Simulation summary

compound  case  method  remark  ⁶⁹Ga isotropic hyperfine coupling [MHz]  Ga-69 dipolar hyperfine constant A$_{dip}$ (A∥ = A$_{iso}$ + 2A_dip) [MHz]
gallium nitride  As-Zn pair (AsN–ZnGa), charge 0, spin 1/2, about Cs symmetry, nucleus: Ga with 4 N at 1.93 to 1.95 Å, 5.0 Å from the atom with the most spin, mean of 2 alike  HSE06  the isotropic part lacks core polarization  10.1  2.03